First-principles data

Si segregated at the Σ9 (114)[1-10] symmetric tilt grain boundary in bcc W, 1 solute atom per 0.85 nm²
functional: DFT (r2SCAN)
remark: this method missed its lab check
segregation energy from a substitutional site in bulk W (negative if bound) (most stable site): -1.72 eV

interfacial F in the W(110)/N-TiN(111) coincidence interface (N-terminated TiN), solute on an W site 1.4 Å from the interface, one per 0.99 nm², 14:13 cell match, 0.8° rotation, TiN strain 0.8% and -2.2%
functional: DFT (r2SCAN)
remark: not checked against measurements; an idealized interface, with no sites tried inside the TiN
segregation energy from a substitutional site in bulk W (negative if bound): -3.49 eV